Computed values

With PET-MAD-S 1.6 (machine-learned potential), we obtain for Fr3CuAg2As2 (space group C2/m) a formation energy of -0.33 eV/atom. With MACE-MPA-0 (machine-learned potential), we obtain for Cs2ZnSnTeSe3 (space group Cm, no. 8) a formation energy of -0.78 eV/atom. With PET-MAD-S 1.6+D3(BJ) (machine-learned potential), we obtain for BaCaHgP2 (space group P1) (P1 order with 57% unlike pairs) a formation energy of -1.00 eV/atom. Calculations on In2GaBN4 (space group I-42m) with DFT (r2SCAN) yield a formation energy of -0.24 eV/atom. Calculations on Mg2LaPt (space group Cmcm) with BEEF-vdW yield a formation energy of -0.71 eV/atom. With optB88-vdW, we obtain for Ta2V2CrRh intermetallic (space group Cm, no. 8) (remark: doubtful: it includes the strain energy of another functional's geometry) a formation energy of -0.15 eV/atom. Calculations on Au5NiAs (space group P4/mmm) with DFT (PBEsol) yield a formation energy of 0.15 eV/atom. Calculations on Sc3Ti5N8 (space group R-3m) with DFT (PBEsol) yield a formation energy of -1.98 eV/atom.